Computed values

[rev-vdW-DF2] CF on I/Ru(0001) at an I precoverage of 5.9 atoms/nm², cell cross-section 1.02 nm^2: nearest surface Ru distance from adsorbate C = 1.98 angstrom, C–F bond distance in the adsorbate = 1.36 angstrom